Calculations on a PbSnSe2(100) slab (space group Cmmm) (10.6 Å thick film) with LDA (remark: doubtful: it includes the strain energy of another functional's geometry) yield a surface energy σ of 0.51 J m-2.